Calculated properties

a La₀.₅Ti₀.₅O₁.₀₇N₀.₄₆/MoS₂ monolayer stack was studied in DFT (r2SCAN) (remark: a learned potential made the glass; this method failed its lab check), where its insulator density equals 5.058 g/cm³ and its insulator's optical permittivity equals 5.132.
amorphous Y0.6B0.4O0.91N0.39 on GaN was studied in DFT (r2SCAN) (remark: a learned potential made the glass), where its insulator density equals 4.136 g/cm³ and its insulator's optical permittivity equals 3.778.
a Zn₀.₉Si₀.₁O₁.₁/GaN stack was studied in DFT (r2SCAN) (remark: a learned potential made the glass), where its insulator density equals 4.844 g/cm³ and its insulator's optical permittivity equals 3.668.
Within DFT (r2SCAN), a B₀.₆Al₀.₄O₁.₅/Si stack (remark: a learned potential made the glass; this method failed its lab check) is found to have an insulator density of 2.106 g/cm³ and an insulator's optical permittivity of 2.210.
Within DFT (r2SCAN), amorphous Hf0.6La0.4O1.1N0.47 on GaN (remark: a learned potential made the glass) is found to have an insulator density of 7.926 g/cm³ and an insulator's optical permittivity of 4.847.
a Ca₀.₆Er₀.₄O₁.₀₃N₀.₁₁/4H-SiC stack was studied in DFT (r2SCAN) (remark: a learned potential made the glass), where its insulator density equals 5.317 g/cm³ and its insulator's optical permittivity equals 3.693.
Within DFT (r2SCAN), amorphous Si0.5Sm0.5O1.27N0.32 on GaN (remark: a learned potential made the glass) is found to have an insulator density of 5.088 g/cm³ and an insulator's optical permittivity of 3.436.
Within DFT (r2SCAN), a Ca₀.₈La₀.₂O₁.₁/Si stack (remark: a learned potential made the glass; this method failed its lab check) is found to have an insulator density of 3.508 g/cm³ and an insulator's optical permittivity of 3.336.
Within DFT (r2SCAN), a La₀.₉Ca₀.₁O₁.₂₄N₀.₁₄/GaN stack (remark: a learned potential made the glass) is found to have an insulator density of 5.549 g/cm³ and an insulator's optical permittivity of 4.283.
a GaTbO₃/WSe₂ monolayer stack was studied in DFT (r2SCAN) (remark: a learned potential made the glass; this method failed its lab check), where its insulator density equals 6.681 g/cm³ and its insulator's optical permittivity equals 3.603.
an Y₀.₆Mg₀.₄O₀.₇₉N₀.₃₄/4H-SiC stack was studied in DFT (r2SCAN) (remark: a learned potential made the glass), where its insulator density equals 4.323 g/cm³ and its insulator's optical permittivity equals 4.322.
Within DFT (r2SCAN), a HfO₁.₂₂N₀.₅₂/Si₃Ge stack (remark: a learned potential made the glass; this method failed its lab check) is found to have an insulator density of 9.632 g/cm³ and an insulator's optical permittivity of 5.165.
an Al₀.₅Zr₀.₅O₁.₀₇N₀.₄₆/GaN stack was studied in DFT (r2SCAN) (remark: a learned potential made the glass), where its insulator density equals 4.339 g/cm³ and its insulator's optical permittivity equals 4.420.
Within DFT (r2SCAN), amorphous Zr0.9Ti0.1O1.22N0.52 on GaN (remark: a learned potential made the glass) is found to have an insulator density of 5.295 g/cm³ and an insulator's optical permittivity of 5.739.
a Hf₀.₆B₀.₄O₁.₈/InGaAs₂ stack was studied in DFT (r2SCAN) (remark: a learned potential made the glass; this method failed its lab check), where its insulator density equals 6.432 g/cm³ and its insulator's optical permittivity equals 3.334.
Within DFT (r2SCAN), a Ca₀.₇Hf₀.₃O₁.₃/GaN stack (remark: a learned potential made the glass) is found to have an insulator density of 4.763 g/cm³ and an insulator's optical permittivity of 3.315.
Within DFT (r2SCAN), a Hf₀.₈Be₀.₂O₁.₁N₀.₄₇/Si stack (remark: a learned potential made the glass; this method failed its lab check) is found to have an insulator density of 8.979 g/cm³ and an insulator's optical permittivity of 4.925.
a HfO₂/MoTe₂ monolayer stack was studied in DFT (r2SCAN) (remark: a learned potential made the glass; this method failed its lab check), where its insulator density equals 8.912 g/cm³ and its insulator's optical permittivity equals 4.128.
a Mg₀.₈Si₀.₂O₁.₂/4H-SiC stack was studied in DFT (r2SCAN) (remark: a learned potential made the glass), where its insulator density equals 2.799 g/cm³ and its insulator's optical permittivity equals 2.654.
Within DFT (r2SCAN), a Ta₀.₆Si₀.₄O₁.₄N₀.₆/4H-SiC stack (remark: a learned potential made the glass) is found to have an insulator density of 5.778 g/cm³ and an insulator's optical permittivity of 4.010.
amorphous Y0.8Ta0.2O1.7 on 4H-SiC was studied in DFT (r2SCAN) (remark: a learned potential made the glass), where its insulator density equals 5.761 g/cm³ and its insulator's optical permittivity equals 3.906.
a Zr₀.₆Zn₀.₄O₁.₆/GaN stack was studied in DFT (r2SCAN) (remark: a learned potential made the glass), where its insulator density equals 5.439 g/cm³ and its insulator's optical permittivity equals 4.397.
an Y₀.₈Al₀.₂O₁.₅/SiGe stack was studied in DFT (r2SCAN) (remark: a learned potential made the glass; this method failed its lab check), where its insulator density equals 4.629 g/cm³ and its insulator's optical permittivity equals 3.567.
Within DFT (r2SCAN), a Zn₀.₆Si₀.₄O₁.₄/GaN stack (remark: a learned potential made the glass) is found to have an insulator density of 3.671 g/cm³ and an insulator's optical permittivity of 2.754.